{"formula": "AuAgIn4", "sg": "P2/m", "case": "using the AuAgSn4 cell parameters", "xc": "r2SCAN", "remark": "without LO-TO splitting", "highest zone-center phonon [cm-1]": 128}